Calculated properties

Q: What does DFT (r2SCAN) give for a N_O center in polar orthorhombic hafnium oxide (Pca21, no. 29) (on the O site with 3 Hf neighbours at a mean 2.10 Å, net spin 1 μB at charge +2 and 0 μB at charge +1, in a metastable form at charge +2) (remark: such values missed their lab check)?
A: The effective phonon energy at charge +2, +2/+1 configuration coordinate is 30 meV, the energy released on relaxing charge state +1 from the equilibrium geometry of charge state +2 to its own is 1.34 eV, the mean number of phonons emitted (Huang–Rhys factor) on relaxing in charge state +1 from the charge +2 geometry is 37, the effective phonon energy at charge +1, +2/+1 configuration coordinate is 32 meV and the PL band width W(0 K) for electron capture by the +2 state is 0.55 eV.

Task: estimate the DFT (r2SCAN) result for F on O's site next to a vacancy of O in alpha-quartz SiO2 (P3221) (net spin 1 μB at charge 0 and 0 μB at charge -1, in a metastable form at charge -1).
Answer: generalised configuration coordinate offset ΔQ between the 0 and -1 charge states 2.78 amu^½ Å and largest atomic displacement between the 0 and -1 charge states 0.34 Å

Q: What does harmonic transition-state theory on RPBE//rev-vdW-DF2 give for cyclo[C(C(CH)(CH3))CHCHC(CH3)(O)CHCH]* → cyclo[C(C(CH)(CH3))CCHC(CH3)(O)CHCH]* + H* on Ru(10-11)?
A: The log₁₀ of the forward rate constant kf (s⁻¹) at 200 °C is 10.2, the log₁₀ of the forward rate constant kf (s⁻¹) at 300 °C is 10.7, the log₁₀ of the forward rate constant kf (s⁻¹) at 400 °C is 11.1 and the log₁₀(k_−1/s⁻¹), reverse step, per site with θ = 1 for each reacting adsorbate, T = 300 °C is 6.3.

Task: estimate the harmonic transition-state theory on optB88-vdW//rev-vdW-DF2 result for C6H6* → CHCHCHCHCHCH* over the Rh(100) slab (remark: the same calculation in rev-vdW-DF2 missed its lab check on barriers).
Answer: log₁₀ of the forward rate constant kf (s⁻¹) at 200 °C -4.1, log₁₀ of the forward rate constant kf (s⁻¹) at 300 °C -1.2, log₁₀ of the forward rate constant kf (s⁻¹) at 400 °C 0.9, log10(k_−1/s⁻¹), reverse step, T = 300 °C 5.6 and log₁₀ of the surface reaction probability per collision from the gas phase at 300 °C 0.0

Task: estimate the PBEsol ΔSCF on r2SCAN+rVV10 geometries result for a Zr atom (in Cl3Zr; bonded to 3 Cl, and to 2 Si of the surface) of reacted ZrCl4 (split into Cl3Zr (on Si) and Cl (on Si)) on clean Si(111)-(2×2) adatom–rest-atom surface (coverage 0.65 per nm²) (remark: not checked against measurements; the real surface's full reconstruction is left out; other products may be lower; less sure, as electrons probably drifted into a level that the hole pulls down; less sure for a transition metal in a compound).
Answer: Zr 3d5/2 BE shift from Zr with 4 bonded Cl neighbors in ZrCl4 vapor -3.51 eV

Task: estimate the rev-vdW-DF2 result for the reaction SiCl2CH3* → CH3* + SiCl2* on Si/Ti-terminated C54-TiSi2(131) (axes a < b < c) (remark: not checked against measurements).
Answer: reaction energy E_rxn, non-interacting separate adsorbates -0.02 eV

Task: estimate the hybrid DFT (HSE06) result for the (v_Al–N_O) defect complex in theta-alumina (charge +3, spin 1/2, on the Al site with 4 O at a mean 1.77 Å and the O site with 3 Al at a mean 1.83 Å, about Cs symmetry, nucleus: O with 1 N at 1.32 Å and 1 Al at 1.89 Å, 1.32 Å from the atom with the most spin, mean of 2 alike).
Answer: smallest-magnitude principal value of the ¹⁷O hyperfine tensor 5.20 MHz, ¹⁷O principal hyperfine coupling constant (middle by magnitude) 9.01 MHz, ¹⁷O A-tensor eigenvalue of largest magnitude -88.8 MHz and core-polarization contribution to the ¹⁷O isotropic hyperfine coupling constant 23.7 MHz

Q: What does PBEsol on HSE06 geometries give for the (F_i–Ti_Zr) defect complex in baddeleyite (zirconia) (charge -2, spin 1/2, about C1 symmetry, nucleus: Zr with 7 O at 2.08 to 2.25 Å, 3.39 Å from the atom with the most spin) (remark: not checked against measurements)?
A: The quadrupolar coupling constant of ⁹¹Zr is -23.6 MHz.